Within HSE06, sarabauite CaSb10O10S6 is found to have a calculated lowest direct bandgap of 2.52 eV, a calculated E_g^SOC of 2.46 eV and a calculated direct band gap with SOC of 2.47 eV.

Fr2CuF6 (I4/mmm) was studied in r2SCAN + SOC, where its magnetocrystalline anisotropy constant equals -0.17 MJ/m³, its anisotropy energy E_ani equals -0.20 meV per magnetic atom and its spin magnetization equals 0.06 T.